Calculated properties

TiCoF6 (space group Fm-3m, #225) | HSE06 | highest spin moment of any atom: 2.792 μ_B
CoCaS2O8 (space group C2/m, #12), uniaxially strained by -0.5% along [100] | BEEF-vdW | highest spin moment of any atom: 2.664 μ_B
CoAuNa2O4 (space group Pm, #6), at 8 GPa | r2SCAN | highest spin moment of any atom: 1.563 μ_B
Ag2MnF6 (space group C2/m) | r2SCAN | highest spin moment of any atom: 2.637 μ_B